Relaxed structures from a DFT study of a Ga dangling bond (backed by three N) near the interface of SiO2 on the polar faces of Al0.25Ga0.75N

They can include metastable forms and reference structures, such as a clean host or a free molecule. Learned potentials proposed many of the starting structures, and made any amorphous part.

A reaction's end (Al20Ga59H7N75O73SSi33, net moment 1 μB), relaxed in r2SCAN:
268
Lattice="11.4786 0 0 -0.4415 11.4701 0 0.8757 -0.6175 24.9292" pbc="T T T"
N 2.242 8.836 0.431
N 8.437 7.177 0.496
N 4.562 11.047 0.564
N 9.339 4.151 0.661
N 6.185 4.887 0.726
N 3.239 5.712 0.692
N 0.1 6.441 0.672
N 5.37 7.92 0.663
N 1.808 0.403 0.85
N 7.16 1.895 0.845
N 0.971 3.387 0.824
N 10.693 9.554 0.823
N 7.719 10.311 0.815
N 10.311 1.131 0.913
N 4.067 2.692 0.939
Ga 7.97 5.399 1.24
Ga 1.86 7.022 1.239
Ga 10.234 7.704 1.216
Ga 4.036 9.285 1.196
Ga 6.73 0.076 1.324
Ga 3.678 0.839 1.28
Ga 11.092 4.693 1.309
Ga 7.156 8.508 1.295
Al 0.987 10.056 1.266
Al 0.53 1.651 1.441
Ga 8.944 2.387 1.382
Ga 2.721 3.972 1.403
Al 4.96 6.165 1.357
Al 9.421 10.847 1.405
Ga 5.846 3.162 1.479
N 7.959 5.438 3.223
N 1.903 7.001 3.229
N 10.203 7.71 3.191
N 7.083 8.476 3.238
N 4.034 9.213 3.196
N 1.028 9.973 3.181
N 6.698 0.082 3.273
N 3.652 0.846 3.258
N 0.555 1.641 3.303
N 8.894 2.401 3.324
N 2.736 3.992 3.335
N 11.097 4.682 3.255
N 4.935 6.207 3.258
N 9.367 10.787 3.279
N 5.834 3.199 3.39
Ga 0.094 6.471 3.847
Al 5.348 7.976 3.848
Ga 10.704 9.493 3.832
Ga 1.877 0.32 3.853
Ga 10.244 1.119 3.891
Ga 7.129 1.866 3.947
Ga 4.046 2.647 3.921
Ga 0.961 3.436 3.923
Ga 9.319 4.203 3.899
Al 6.244 4.964 3.906
Al 3.191 5.737 3.89
Ga 8.438 7.211 3.865
Al 2.309 8.747 3.855
Ga 7.58 10.267 3.885
Ga 4.497 11.01 3.889
N 1.851 0.327 5.802
N 10.222 1.109 5.822
N 9.361 4.208 5.845
N 6.239 4.956 5.803
N 3.152 5.739 5.795
N 0.108 6.438 5.821
N 8.431 7.228 5.813
N 5.327 8.01 5.759
N 2.322 8.721 5.781
N 10.679 9.498 5.779
N 7.523 10.299 5.837
N 7.096 1.829 5.883
N 4.029 2.64 5.861
N 0.919 3.445 5.854
N 4.508 10.992 5.853
Ga 3.621 0.833 6.449
Ga 0.518 1.624 6.415
Ga 8.885 2.396 6.424
Al 11.099 4.688 6.432
Al 1.847 6.965 6.399
Ga 10.212 7.717 6.409
Al 4.055 9.242 6.429
Ga 0.967 10.005 6.406
Ga 9.328 10.777 6.389
Al 6.667 0.076 6.459
Ga 5.802 3.174 6.49
Ga 2.707 3.944 6.456
Ga 7.993 5.448 6.496
Ga 4.927 6.23 6.493
Ga 7.09 8.493 6.465
N 8.87 2.388 8.341
N 11.093 4.659 8.318
N 1.846 6.94 8.302
N 10.168 7.727 8.349
N 4.084 9.211 8.346
N 9.307 10.769 8.319
N 6.641 0.091 8.354
N 3.575 0.87 8.401
N 0.53 1.586 8.35
N 2.738 3.898 8.404
N 7.942 5.421 8.448
N 7.045 8.462 8.427
N 0.951 10.052 8.379
N 5.76 3.209 8.452
N 4.972 6.221 8.487
Al 1.834 0.364 8.911
Ga 10.192 1.099 8.909
Ga 11.512 6.455 8.917
Ga 2.297 8.729 8.892
Ga 10.609 9.504 8.948
Ga 7.11 1.886 9.007
Al 4.025 2.638 8.991
Ga 0.947 3.388 9.007
Ga 9.325 4.156 9.01
Ga 3.188 5.673 9.048
Ga 7.535 10.271 8.967
Ga 4.448 11.021 9.036
Al 6.237 4.932 9.137
Ga 8.414 7.212 9.08
Al 5.339 7.984 9.125
N 1.784 0.353 10.801
N 10.166 1.111 10.812
N 11.54 6.489 10.833
N 7.172 1.883 10.941
N 4.001 2.62 10.854
N 9.352 4.095 10.931
N 2.242 8.699 10.867
N 10.605 9.534 10.934
N 7.551 10.282 10.883
N 0.909 3.298 10.959
N 8.439 7.215 11.022
N 4.391 10.974 11.026
N 6.253 4.918 11.103
N 3.124 5.729 11.051
N 5.282 8.038 11.087
Al 1.772 6.948 11.244
Ga 0.921 10.027 11.157
Al 0.418 1.529 11.429
Ga 6.649 0.106 11.518
Ga 3.548 0.876 11.51
Al 8.918 2.355 11.535
Ga 11.126 4.67 11.5
Ga 9.286 10.834 11.465
Ga 5.763 3.069 11.592
Ga 2.678 3.86 11.719
Ga 8.105 5.398 11.707
Ga 10.215 7.72 11.701
Ga 7.13 8.523 11.652
Al 3.899 9.238 11.7
Ga 4.921 6.208 11.805
O 11.636 0.95 13.052
O 5.399 2.229 13.184
O 9.252 2.152 13.234
O 11.473 5.183 13.213
H 10.485 7.899 13.2
O 6.855 -0.138 13.283
O 3.122 9.158 13.297
O 8.803 5.351 13.394
O 7.521 8.892 13.413
O 5.031 6.217 13.64
H 2.118 -0.297 13.73
O 9.047 11.054 13.661
S 2.806 0.854 13.788
Si 10.264 1.099 13.9
Si 7.487 10.386 13.996
Si 10.201 5.279 14.196
H 3.925 0.237 14.255
Si 5.518 2.455 14.762
Si 3.284 9.17 14.915
O 6.67 3.577 14.967
Si 4.407 6.315 15.121
O 4.372 10.347 15.131
O 10.342 4.007 15.194
O 3.124 5.294 15.214
O 10.286 6.563 15.222
O 4.03 2.876 15.262
O 10.748 1.465 15.402
O 3.795 7.768 15.436
O 1.363 3.209 15.602
O 7.028 10.474 15.553
O 5.904 1.167 15.668
Si 2.857 3.822 15.833
O 1.942 9.491 15.803
Si 11.266 2.934 15.941
Si 5.561 11.057 15.972
O 8.077 5.511 16.112
Si 7.448 4.011 16.302
O 5.446 6.172 16.379
Si 9.207 6.667 16.408
O 8.786 8.243 16.6
O 11.007 9.705 16.729
O 8.475 2.88 16.823
Si 1.069 9.401 17.184
O 3.077 3.898 17.409
Si 9.57 9.398 17.442
O 10.946 3.001 17.543
O 6.341 4.071 17.501
O 5.214 10.685 17.49
O 8.658 10.715 17.747
Si 5.896 5.591 17.839
O 9.778 6.25 17.869
O 1.152 7.965 17.976
Si 9.427 2.902 18.145
O 1.588 10.56 18.221
O 7.196 6.211 18.638
Si 3.291 4.67 18.788
O 4.616 5.611 18.813
O 9.987 8.896 18.931
Si 5.584 -0.355 19.044
O 9.257 1.552 18.998
O 2.021 5.627 19.027
Si 8.734 5.753 19.013
Si 8.651 0.063 19.104
O 8.968 4.143 19.096
O 4.618 0.943 19.191
Si 1.534 7.129 19.337
O 7.079 0.131 19.379
Si 1.815 -0.328 19.733
O 3.501 3.473 19.83
O 2.17 1.241 19.888
O 4.648 9.79 19.867
O 2.759 7.923 20.022
Si 3.651 1.896 20.096
O 11.334 10.866 20.176
Si 10.114 9.823 20.261
O 9.134 6.457 20.403
O 11.778 6.889 20.385
O 8.806 10.747 20.394
Si 3.418 9.203 20.756
O 2.317 10.387 20.806
Si 10.389 7.125 21.17
O 10.266 8.72 21.409
O 4.298 1.919 21.568
O 5.757 -0.244 22.087
O 3.681 8.733 22.299
Si 5.214 1.158 22.627
O 10.222 6.478 22.687
O 6.167 8.623 23.13
O 5.32 4.181 23.208
O 1.568 7.296 23.192
O 8.749 4.107 23.343
O 11.474 4.218 23.272
O 2.719 4.702 23.309
O 6.411 1.931 23.404
O 10.132 1.901 23.362
O 7.402 6.253 23.38
O 8.155 -0.565 23.547
O 1.504 0.881 23.473
O 4.665 6.601 23.506
O 8.733 8.329 23.519
Si 2.669 8.392 23.542
Ga 5.973 10.351 23.515
Ga 1.146 5.565 23.646
O 1.924 9.854 23.649
O 10.293 10.358 23.615
O 4.09 0.618 23.748
Ga 6.989 3.722 23.713
Si 8.957 6.749 23.684
Si 10.167 3.448 23.772
Si 4.169 5.072 23.816
Si 6.135 7.222 23.812
Ga 11.236 0.599 23.863
Si 2.658 -0.068 24.018
Si 8.818 9.854 23.974
H 7.991 1.253 24.749
H 1.875 2.756 24.727
H 11.517 9.029 24.73
H 5.043 2.129 24.857

A reaction's end (Al20Ga59H7N75O73SSi33, net moment 1 μB), relaxed in r2SCAN:
268
Lattice="11.4786 0 0 -0.4415 11.4701 0 0.8757 -0.6175 24.9292" pbc="T T T"
N 2.243 8.821 0.431
N 8.433 7.162 0.488
N 4.562 11.03 0.558
N 9.338 4.137 0.654
N 6.183 4.873 0.723
N 3.24 5.698 0.682
N 0.1 6.426 0.663
N 5.367 7.906 0.654
N 7.157 1.881 0.845
N 0.97 3.37 0.82
N 10.686 9.532 0.823
N 7.715 10.299 0.816
N 1.802 0.383 0.858
N 10.308 1.116 0.911
N 4.064 2.676 0.938
Ga 7.968 5.384 1.232
Ga 1.86 7.005 1.233
Ga 10.23 7.683 1.211
Ga 4.036 9.269 1.192
Ga 6.724 0.06 1.32
Ga 3.676 0.82 1.27
Ga 11.091 4.678 1.3
Ga 7.152 8.493 1.289
Al 0.982 10.034 1.26
Al 0.527 1.635 1.439
Ga 8.943 2.372 1.376
Ga 2.72 3.958 1.395
Al 4.958 6.151 1.351
Al 9.418 10.831 1.4
Ga 5.843 3.148 1.476
N 11.096 4.659 3.248
N 7.957 5.416 3.217
N 1.902 6.973 3.224
N 10.201 7.682 3.187
N 7.08 8.452 3.234
N 4.034 9.188 3.193
N 1.027 9.943 3.177
N 6.696 0.057 3.269
N 3.654 0.821 3.252
N 0.553 1.616 3.301
N 8.893 2.378 3.319
N 2.734 3.968 3.33
N 4.933 6.186 3.253
N 9.366 10.761 3.275
N 5.833 3.178 3.389
Ga 1.877 0.292 3.838
Ga 0.094 6.445 3.843
Al 5.346 7.951 3.848
Ga 10.702 9.465 3.824
Ga 10.242 1.093 3.885
Ga 7.127 1.84 3.935
Ga 4.045 2.621 3.915
Ga 0.959 3.411 3.914
Ga 9.317 4.181 3.89
Al 6.242 4.944 3.902
Al 3.191 5.711 3.885
Ga 8.435 7.187 3.86
Al 2.311 8.717 3.85
Ga 7.578 10.242 3.88
Ga 4.495 10.983 3.883
N 1.854 0.288 5.785
N 10.222 1.074 5.818
N 0.917 3.41 5.847
N 9.358 4.182 5.836
N 6.238 4.935 5.801
N 3.153 5.703 5.793
N 0.109 6.402 5.82
N 8.429 7.2 5.81
N 5.324 7.976 5.763
N 2.326 8.678 5.778
N 10.679 9.463 5.772
N 7.521 10.265 5.835
N 4.508 10.955 5.848
N 7.096 1.795 5.87
N 4.03 2.608 5.858
Ga 3.621 0.793 6.436
Ga 0.526 1.582 6.396
Ga 8.883 2.368 6.404
Ga 2.702 3.91 6.447
Al 11.096 4.651 6.425
Al 1.85 6.924 6.4
Ga 10.211 7.681 6.402
Al 4.054 9.207 6.436
Ga 0.973 9.966 6.388
Ga 9.327 10.738 6.383
Al 6.665 0.043 6.452
Ga 5.812 3.147 6.469
Ga 7.994 5.421 6.496
Ga 4.92 6.199 6.501
Ga 7.086 8.459 6.466
N 6.64 0.057 8.348
N 0.543 1.528 8.331
N 8.87 2.359 8.318
N 11.088 4.608 8.313
N 1.851 6.877 8.31
N 10.169 7.682 8.342
N 0.966 9.997 8.348
N 9.31 10.721 8.32
N 3.577 0.826 8.384
N 5.782 3.184 8.423
N 2.726 3.848 8.4
N 7.033 8.423 8.432
N 4.08 9.175 8.357
N 7.946 5.396 8.452
N 4.954 6.184 8.512
Al 1.842 0.296 8.909
Ga 10.197 1.071 8.858
Al 4.05 2.597 8.929
Ga 11.509 6.406 8.911
Ga 2.292 8.671 8.898
Ga 10.644 9.456 8.924
Ga 7.119 1.852 8.996
Ga 0.927 3.323 8.988
Ga 9.319 4.117 9.01
Ga 7.524 10.231 8.958
Ga 4.446 10.99 9.042
Al 6.24 4.906 9.136
Ga 3.177 5.607 9.069
Ga 8.411 7.19 9.09
Al 5.329 7.951 9.149
N 1.793 0.261 10.794
N 10.168 1.088 10.753
N 4.063 2.599 10.768
N 11.522 6.424 10.822
N 7.188 1.851 10.928
N 9.349 4.048 10.936
N 2.238 8.591 10.857
N 10.64 9.476 10.904
N 7.552 10.251 10.887
N 0.876 3.204 10.957
N 8.426 7.209 11.036
N 4.389 10.96 11.037
N 6.268 4.912 11.099
N 3.087 5.578 11.15
N 5.256 8.008 11.122
Al 1.749 6.849 11.29
Ga 0.956 9.95 11.255
Ga 9.325 10.792 11.292
Al 0.408 1.396 11.449
Ga 6.658 0.085 11.543
Ga 3.541 0.868 11.514
Al 8.932 2.3 11.544
Ga 11.116 4.617 11.506
Ga 5.801 3.06 11.558
Ga 2.658 3.655 11.563
Ga 8.123 5.38 11.702
Ga 10.213 7.683 11.694
Ga 7.12 8.515 11.714
Al 3.858 9.229 11.698
Ga 4.92 6.167 11.842
O 11.477 0.565 12.974
O 9.327 2.061 13.221
O 5.411 2.352 13.184
O 11.585 5.162 13.197
H 10.54 7.891 13.178
O 2.927 9.324 13.218
O 6.907 -0.05 13.301
O 8.93 5.407 13.343
S 2.741 1.93 13.39
H 1.48 1.429 13.484
O 7.445 8.939 13.467
O 4.985 6.144 13.673
Si 10.239 0.969 13.984
Si 7.397 10.414 14.135
Si 10.304 5.32 14.181
O 8.944 11.042 14.163
Si 5.557 2.62 14.754
Si 3.202 9.378 14.829
O 6.812 3.646 14.868
O 4.105 10.696 14.987
Si 4.41 6.499 15.145
O 10.385 4.051 15.179
O 10.382 6.606 15.203
O 4.002 8.052 15.221
O 10.964 1.541 15.323
O 4.194 3.305 15.296
O 3.053 5.594 15.403
O 1.435 3.406 15.623
O 6.709 10.443 15.609
O 5.866 1.337 15.694
O 1.922 9.465 15.827
Si 5.751 -0.257 15.927
Si 11.354 3.013 15.925
Si 2.909 4.052 15.911
O 8.121 5.609 16.044
Si 7.51 4.104 16.232
O 5.432 6.357 16.418
Si 9.267 6.733 16.361
H 2.76 1.02 16.454
O 8.827 8.302 16.52
O 11.029 9.771 16.724
O 8.52 2.967 16.773
Si 1.071 9.439 17.206
O 6.364 4.173 17.391
Si 9.578 9.46 17.384
O 4.864 10.818 17.425
O 10.984 3.03 17.519
O 3.092 3.951 17.489
O 8.665 10.78 17.638
Si 5.914 5.669 17.817
O 9.806 6.314 17.834
O 1.135 8.003 18
Si 9.454 2.952 18.1
O 1.579 10.588 18.264
O 7.228 6.264 18.606
O 4.671 5.63 18.845
O 9.22 1.597 18.932
Si 3.319 4.731 18.86
O 9.945 8.952 18.885
Si 5.482 -0.275 18.98
Si 8.609 0.107 18.987
Si 8.762 5.802 18.973
O 9.005 4.194 19.055
O 2.053 5.697 19.086
O 7.026 0.135 19.168
O 4.606 1.062 19.261
Si 1.532 7.192 19.365
Si 1.775 -0.28 19.764
O 2.129 1.292 19.916
O 3.472 3.546 19.928
O 4.597 9.883 19.855
O 2.749 7.999 20.043
Si 3.6 1.962 20.161
Si 10.048 9.873 20.219
O 11.287 10.904 20.185
O 8.735 10.798 20.299
O 9.14 6.483 20.378
O 11.772 6.965 20.408
Si 3.397 9.283 20.771
O 2.276 10.45 20.855
Si 10.365 7.178 21.162
O 10.174 8.77 21.376
O 4.217 1.934 21.649
O 5.772 -0.218 22.071
O 3.682 8.792 22.309
Si 5.191 1.155 22.642
O 10.214 6.508 22.673
O 6.162 8.619 23.121
O 5.333 4.207 23.184
O 1.594 7.277 23.174
O 8.747 4.099 23.339
O 11.462 4.224 23.261
O 2.719 4.681 23.306
O 6.381 1.935 23.426
O 10.139 1.893 23.354
O 7.394 6.246 23.371
O 8.151 -0.569 23.546
O 1.508 0.867 23.478
O 4.646 6.609 23.501
O 8.713 8.323 23.529
Si 2.677 8.385 23.54
Ga 5.967 10.349 23.496
Ga 1.151 5.555 23.634
O 10.289 10.346 23.623
Ga 6.985 3.722 23.71
Si 8.949 6.745 23.677
O 1.891 9.826 23.675
O 4.1 0.554 23.768
Si 10.165 3.44 23.764
Si 4.168 5.07 23.804
Si 6.127 7.218 23.801
Ga 11.237 0.588 23.859
Si 2.649 -0.096 24.026
Si 8.811 9.848 23.976
H 7.986 1.238 24.749
H 1.875 2.735 24.723
H 11.514 9.01 24.731
H 5.056 2.115 24.857

A reaction's end (Al20Ga59H7N75O73SSi33, net moment 1 μB), relaxed in r2SCAN:
268
Lattice="11.4786 0 0 -0.4415 11.4701 0 0.8757 -0.6175 24.9292" pbc="T T T"
N 8.484 7.198 0.5
N 2.282 8.864 0.453
N 4.619 11.089 0.557
N 9.399 4.179 0.668
N 6.233 4.919 0.725
N 3.292 5.742 0.709
N 0.155 6.467 0.699
N 5.415 7.968 0.678
N 1.882 0.446 0.849
N 7.222 1.931 0.839
N 1.035 3.42 0.828
N 10.748 9.592 0.837
N 7.782 10.362 0.829
N 10.376 1.155 0.91
N 4.136 2.719 0.916
Ga 8.024 5.424 1.246
Ga 10.292 7.739 1.226
Ga 4.092 9.334 1.209
Ga 6.786 0.114 1.331
Ga 3.748 0.875 1.289
Ga 11.153 4.719 1.326
Ga 1.917 7.053 1.263
Ga 7.215 8.553 1.302
Al 1.045 10.1 1.282
Al 0.595 1.685 1.442
Ga 9.012 2.413 1.386
Ga 2.792 3.995 1.407
Al 5.019 6.204 1.363
Al 9.483 10.883 1.429
Ga 5.909 3.196 1.48
N 8.046 5.483 3.228
N 1.99 7.046 3.243
N 10.29 7.757 3.201
N 7.173 8.524 3.245
N 4.122 9.264 3.21
N 1.117 10.018 3.19
N 6.787 0.122 3.281
N 3.747 0.888 3.259
N 0.644 1.678 3.303
N 8.986 2.434 3.326
N 2.829 4.027 3.338
N 11.188 4.721 3.268
N 5.023 6.255 3.265
N 9.458 10.828 3.297
N 5.925 3.239 3.39
Ga 1.975 0.364 3.857
Ga 10.34 1.158 3.911
Ga 4.142 2.683 3.932
Ga 1.055 3.47 3.929
Ga 9.406 4.24 3.897
Al 6.334 5.007 3.908
Al 3.28 5.778 3.891
Ga 0.181 6.517 3.853
Ga 8.529 7.261 3.874
Al 5.442 8.027 3.855
Al 2.402 8.795 3.871
Ga 10.798 9.54 3.854
Ga 7.675 10.314 3.909
Ga 4.591 11.06 3.912
Ga 7.222 1.904 3.952
N 1.988 0.377 5.794
N 10.35 1.154 5.841
N 9.47 4.252 5.835
N 6.352 5.008 5.805
N 3.263 5.788 5.794
N 0.221 6.495 5.822
N 8.553 7.295 5.824
N 5.453 8.072 5.769
N 2.443 8.773 5.798
N 10.81 9.558 5.799
N 7.216 1.871 5.885
N 4.151 2.68 5.868
N 1.037 3.487 5.861
N 7.655 10.355 5.864
N 4.635 11.052 5.876
Ga 0.661 1.65 6.429
Ga 9.004 2.437 6.428
Ga 2.832 3.986 6.448
Al 11.21 4.741 6.409
Al 1.963 7.017 6.401
Ga 10.338 7.783 6.43
Al 4.181 9.303 6.443
Ga 1.099 10.077 6.436
Ga 9.464 10.826 6.441
Al 6.8 0.126 6.494
Ga 3.738 0.88 6.492
Ga 5.928 3.216 6.487
Ga 8.119 5.509 6.479
Ga 5.039 6.293 6.473
Ga 7.217 8.559 6.494
N 9.006 2.428 8.339
N 11.207 4.724 8.282
N 1.982 6.988 8.313
N 6.813 0.142 8.394
N 3.732 0.927 8.448
N 0.723 1.606 8.353
N 5.915 3.265 8.44
N 2.887 3.941 8.396
N 8.092 5.504 8.423
N 10.33 7.81 8.372
N 4.237 9.285 8.354
N 1.134 10.141 8.393
N 9.497 10.825 8.377
N 5.093 6.304 8.472
N 7.199 8.547 8.469
Ga 10.383 1.185 8.923
Ga 1.057 3.429 8.931
Ga 0.162 6.503 8.908
Ga 2.44 8.804 8.886
Al 4.194 2.693 9.009
Ga 9.447 4.198 8.971
Ga 3.323 5.711 9.001
Ga 10.846 9.575 9.022
Ga 7.732 10.352 9.048
Al 2.015 0.415 9.073
Ga 7.253 1.943 9.056
Al 6.377 5.008 9.059
Ga 8.574 7.293 9.086
Al 5.484 8.068 9.119
Ga 4.616 11.094 9.071
N 10.409 1.257 10.798
N 0.993 3.38 10.823
N 0.217 6.525 10.844
N 2.445 8.703 10.807
N 4.19 2.717 10.87
N 9.451 4.133 10.889
N 2.052 0.407 11.023
N 7.307 1.935 11
N 6.4 5.079 10.959
N 8.623 7.301 11.039
N 10.922 9.58 10.985
N 7.84 10.374 10.991
N 3.259 5.714 11.1
N 5.419 8.131 11.127
N 4.606 11.046 11.055
Al 1.938 6.987 11.157
Ga 11.216 4.714 11.4
Ga 2.753 3.822 11.511
Ga 9.67 10.958 11.459
Ga 6.876 0.147 11.62
Al 9.076 2.378 11.558
Ga 8.212 5.46 11.569
Ga 5.071 6.272 11.623
Al 4.007 9.36 11.617
Ga 1.233 10.062 11.567
Ga 3.868 0.999 11.704
Al 0.631 1.562 11.66
Ga 5.948 3.233 11.721
Ga 10.412 7.804 11.71
Ga 7.328 8.617 11.704
O 11.332 0.306 12.964
O 2.555 9.642 13.096
O 9.339 1.96 13.24
O 11.233 5.069 13.201
H 10.637 7.892 13.229
O 8.52 5.128 13.337
O 6.922 -0.118 13.397
O 4.526 1.51 13.404
S 1.89 2.746 13.398
H 0.901 3.689 13.461
O 7.479 8.864 13.508
O 5.279 6.153 13.721
Si 10.192 0.848 14.045
H 6.168 5.834 13.964
Si 9.923 5.131 14.14
Si 7.394 10.317 14.223
O 8.892 10.977 14.398
O 3.308 7.568 14.502
Si 2.906 9.149 14.636
Si 4.959 2.016 14.87
O 6.101 3.248 14.894
O 3.173 5.02 14.871
O 4.235 9.988 14.878
Si 4.158 6.294 15.01
O 9.906 6.459 15.097
O 10.078 3.918 15.194
O 10.902 1.462 15.369
O 3.662 2.548 15.704
O 6.685 10.188 15.687
O 5.56 0.846 15.81
O 7.569 5.468 15.848
O 1.832 9.268 15.827
Si 2.671 3.8 15.88
Si 11.035 2.945 16.034
O 1.092 3.446 15.999
Si 5.188 10.717 15.956
Si 6.932 3.937 16.117
Si 8.8 6.544 16.255
O 4.941 6.497 16.425
O 8.53 8.141 16.527
O 10.899 9.416 16.637
O 8.015 2.909 16.715
Si 0.934 9.179 17.189
O 5.842 4.212 17.291
O 2.967 4.508 17.271
Si 9.428 9.257 17.313
O 4.6 10.259 17.387
O 8.66 10.672 17.544
O 10.482 2.945 17.563
O 9.385 6.015 17.674
Si 5.535 5.721 17.791
O 1.073 7.74 17.973
Si 8.935 2.869 18.06
O 1.395 10.354 18.232
O 6.908 6.27 18.49
O 8.726 1.491 18.842
Si 3.144 4.679 18.834
O 9.792 8.797 18.833
O 6.853 -0.307 18.936
Si 8.42 -0.082 18.853
Si 8.39 5.687 18.915
Si 4.86 10.805 18.887
O 4.434 5.671 18.968
O 4.473 0.709 19.109
O 8.462 4.07 19.058
O 1.825 5.446 19.34
Si 1.351 6.988 19.412
O 3.409 3.246 19.486
Si 1.646 -0.482 19.732
O 2.056 1.08 19.868
O 4.476 9.587 19.886
Si 3.557 1.725 19.981
O 2.553 7.782 20.12
Si 9.877 9.761 20.148
O 8.592 10.718 20.194
O 11.15 10.749 20.152
O 8.887 6.386 20.273
O 11.512 6.881 20.341
Si 3.248 9.065 20.793
O 2.143 10.247 20.819
Si 10.106 7.082 21.081
O 9.907 8.67 21.317
O 4.281 1.883 21.419
O 5.778 -0.237 22.032
O 3.635 8.676 22.318
Si 5.215 1.177 22.529
O 10.056 6.441 22.588
O 6.157 8.66 23.131
O 5.331 4.203 23.211
O 6.415 1.96 23.298
O 11.474 4.292 23.264
O 2.747 4.739 23.324
O 1.515 7.343 23.258
O 10.196 1.93 23.365
O 8.765 4.101 23.364
O 7.383 6.27 23.402
O 8.198 -0.541 23.538
O 1.542 0.908 23.474
O 4.68 6.631 23.536
Ga 6.009 10.402 23.485
O 8.723 8.345 23.59
Si 2.658 8.403 23.595
O 10.332 10.366 23.583
O 4.117 0.667 23.685
Ga 7.002 3.73 23.702
Ga 1.176 5.591 23.674
Si 8.932 6.761 23.706
O 1.959 9.887 23.679
Si 10.201 3.475 23.78
Si 4.198 5.102 23.838
Si 6.142 7.268 23.83
Ga 11.28 0.607 23.86
Si 2.705 -0.03 24.018
Si 8.86 9.883 23.985
H 8.067 1.282 24.743
H 1.938 2.79 24.732
H 11.571 9.068 24.745
H 5.104 2.14 24.831
